First-principles data

Calculations on gaseous BaO (name: barium monoxide) with ωB97X-D3(BJ) yield a Ba-O distance of 1.920 Å. Calculations on gaseous Ba(OH)2⁻ (doublet, anion of: dihydroxobarium) with ωB97X-D3(BJ) yield a Ba-O distance (center to ligand) of 2.316 Å and a O-Ba-O angle of 118 degrees. Calculations on gaseous Ba(dmamp)2 (dmamp: 1-dimethylamino-2-methyl-2-propoxo) with PBE0-D3(BJ) yield a Ba-O distance (centre to ligand) of 2.335 Å, a Ba-N distance (centre to ligand) of 2.867 Å, an intrinsic atomic orbital charge on the central Ba of 1.88 e and a Bader charge on the central Ba of 1.55 e.